Calculated properties

1. cyclo[CH₂CH₂CH₂CH₂CHCH]* → cyclo[CH₂CH₂CH₂CHCHCH]* + H* on Mo(110): RPBE//rev-vdW-DF2 (remark: not checked against measurements) reaction energy (each species adsorbed separately) -0.31 eV
2. splitting of surface-bound CH₃CH₂OH into surface-bound CH₂CH₂OH and H on the ruthenium (0001) surface already carrying 1.9 ethylcyclopentadienyl ligands per square nanometer, cell cross-section 1.59 nm^2: rev-vdW-DF2 (remark: not checked against measurements) reaction energy (each species adsorbed separately) -0.22 eV
3. elementary step CH₃O* + * → CH₃* + O* on Ni(111): r²SCAN+rVV10//rev-vdW-DF2 (remark: not checked against measurements) reaction energy (each species adsorbed separately) -0.28 eV
4. TiN(111) with θ(O) = 1 at the next N sites and θ(H) = 1/3 on top of the O, reaction O-H* + MoO2Cl2 → O-MoO2Cl* + HCl, simulation cell cross-section 0.93 nm²: r²SCAN+rVV10 (remark: not checked against measurements) reaction energy (from the separated reactants to the adsorbed products) -0.80 eV, reaction energy (from the separated reactants to the separated products) -0.31 eV, desorption energy of the gaseous product 0.49 eV
5. pristine amorphous InGaZnO₄ surface, etch step *Ga + *OH + HBr(g) → *Ga-Br + H2O(g) (HBr turning OH into H2O, with its Br going to Ga; once the site has reacted with 1 HBr), 1.16 nm^2 surface supercell: rev-vdW-DF2//r²SCAN+rVV10 (remark: not checked against measurements; one patch of a glass that a learned potential made; other bonds change too) reaction energy (from the separated reactants to the separated products, at the best site found) -0.88 eV
6. otherwise uncovered (110) surface of GaAs, reaction H* + H* → H2(g) (recombinative desorption) at two top atoms that surface each other across a trough (Ga-H and As-H), periodic surface cell, 1.35 nm²: RPBE//r²SCAN+rVV10 (remark: not checked against measurements) reaction energy (to the separated products) -0.50 eV, reaction energy (to the adsorbed products, before desorption) -0.44 eV, desorption energy of the gaseous product -0.06 eV
7. H elimination from cyclo[CCH₂CCHCHCHCHCH]* to give cyclo[CCCH₂CCHCHCHCH]* + H* on the Si-terminated (011) face of PtSi (b < a < c): RPBE//rev-vdW-DF2 (remark: not checked against measurements) reaction energy (each species adsorbed separately) 0.84 eV
8. the reaction CH3C(CH)OH* → CH3C(C)OH* + H* on Rh(111): RPBE//rev-vdW-DF2 (remark: not checked against measurements) reaction energy (each species adsorbed separately) -0.66 eV
9. p(2×2) asymmetric-dimer structure of clean Si(100), reaction BCl3 → BCl2* + Cl*, simulation cell cross-section 1.18 nm²: rev-vdW-DF2//r²SCAN+rVV10 (remark: not checked against measurements) reaction energy (from the separated reactants to the adsorbed products) -2.16 eV
10. SiFI(ads) → SiI(ads) + F(ads) on hexagonal MoSi₂(10-11) (Si termination): RPBE//rev-vdW-DF2 (remark: not checked against measurements; the surface itself rearranges) reaction energy (each species adsorbed separately) -0.26 eV
11. decomposition of adsorbed Ir(PF₃)₃ to adsorbed Ir(PF₃)₂ and adsorbed PF₃ on Al/Ir-terminated IrAl(110): RPBE//rev-vdW-DF2 (remark: this method puts whole depositions too far uphill) reaction energy (each species adsorbed separately) -1.05 eV
12. pristine Pt(111), reaction MoO2Cl2 → MoO2Cl* + Cl* at a full inhibitor layer of acetylacetone (enol) (bound by Hacac → C5H7O2* + ½ H2; 2.4 per nm²), simulation cell cross-section 1.67 nm²: r²SCAN+rVV10 (remark: not checked against measurements; the inhibitors move aside, over an unknown barrier) reaction energy (from the separated reactants to the adsorbed products) -1.01 eV
13. CH₃CHCHC(CH₃)O* → CH₃CCHC(CH₃)O* + H* on Al/Sc-terminated Al₃Sc(111): RPBE//rev-vdW-DF2 (remark: not checked against measurements) reaction energy (each species adsorbed separately) -0.06 eV
14. CH₃CCHCCH₃* → CH₃CCHCCH₂* + H* on Al/Ni-terminated NiAl(110): optB88-vdW//rev-vdW-DF2 (remark: not checked against measurements) reaction energy (each species adsorbed separately) -0.07 eV
15. elementary step CH₃CHO* + * → CH₃CO* + H* on Ir(211): rev-vdW-DF2 (remark: not checked against measurements) reaction energy (each species adsorbed separately) -0.81 eV
16. dissociation of adsorbed CH₂CH into adsorbed CH₂ and CH on Ni/Si-terminated NiSi(010) (lattice parameters b < a < c): rev-vdW-DF2 (remark: not checked against measurements) reaction energy (each species adsorbed separately) -0.25 eV
17. (0001)-oriented β-Si₃N₄ covered by NH₂ and NH species at respective areal densities of 6.0 and 6.0 per nm², etch step (*N)2(*NH)SiBr + HF(g) + H2O(g) → (*N)2SiBrF···*NH2 + H2O(g) (HF adding across the Si-N back bond (to *NH), with H2O as the proton's relay), supercell cross-section 1.50 nm²: r²SCAN+rVV10 (remark: not checked against measurements; other bonds change too; the product isn't quite the equation's) reaction energy (from the separated reactants to the separated products) -1.31 eV, reaction energy (from the separated reactants to the adsorbed products, before desorption) -1.91 eV, desorption energy of the gaseous product 0.60 eV
18. Cu₂O(100) with 5.6 bridging OH/nm² (model of native copper oxide), reaction C6H11* + H2 → C6H12 + H* at a full inhibitor layer of 3-hexyne (bound by hexyne + H* → C6H11*; 2.8 per nm²), simulation cell cross-section 1.43 nm²: rev-vdW-DF2//r²SCAN+rVV10 (remark: r2SCAN+rVV10 missed its lab check on layers' densities and losses) reaction energy (from the separated reactants to the separated products) -0.22 eV
19. splitting of surface-bound MoO(NH₂)Cl₃ into surface-bound MoO(NH)Cl₃ and one hydrogen adatom on the (001) face of beta-Mo₂N terminated by molybdenum and nitrogen: rev-vdW-DF2 (remark: this method puts whole depositions too far uphill) reaction energy (each species adsorbed separately) 0.24 eV
20. decomposition of adsorbed CH₃C(CH)NCCHN to adsorbed CH₃C(CH)NC and adsorbed HCN on Co/Si-terminated CoSi(100): rev-vdW-DF2 (remark: not checked against measurements) reaction energy (each species adsorbed separately) 0.26 eV
21. HfAl₂O₅ in the amorphous state, reaction Hf-O + H2O → Hf-OH + H-O of one molecule with one Hf-O bond, at one 2.07 Å bond chosen for a low-lying TS, where the attacked Hf has 7 O neighbors and the leaving O has 2 Al and 1 Hf, at 103° and 104° to the bond: r²SCAN on r²SCAN+rVV10 geometries (remark: the same calculation in r2SCAN+rVV10 missed its lab check on reaction energies; a learned potential made the glass; other bonds change too; the search is unsure in glasses with a metal; the attacked bond doesn't fully break; includes a lasting rearrangement of the glass) reaction energy (from the free gas and the empty glass, negative if favourable) -0.55 eV
22. stepped silicon (001)-(2×1) surface, rebonded SB edge structure, all other surface sites capped by Cl, reaction CH3* + H* → CH4(g) (recombinative desorption) at two neighbouring rebonded atoms at a step's foot (Si-CH3 and Ge-H), periodic surface cell, 4.73 nm²: rev-vdW-DF2//r²SCAN+rVV10 (remark: not checked against measurements) reaction energy (to the separated products) 1.78 eV, reaction energy (to the adsorbed products, before desorption) 1.41 eV, desorption energy of the gaseous product 0.37 eV
23. the reaction cyclo[C(CH3)(SiCl2)CHCHCHCH]* → cyclo[C(CH3)(SiCl)CHCHCHCH]* + Cl* on Sc/Si-terminated ScSi(010) (axes c < a < b): rev-vdW-DF2 (remark: not checked against measurements; the program warned about an electronic state) reaction energy (each species adsorbed separately) 0.18 eV
24. elementary step BHOCH(CH₂N(CH₃)₂)(CH₃)* → BH* + dmap* over Cu(111), dmap: 1-dimethylamino-2-propoxide: rev-vdW-DF2 (remark: not checked against measurements) reaction energy (each species adsorbed separately) 1.11 eV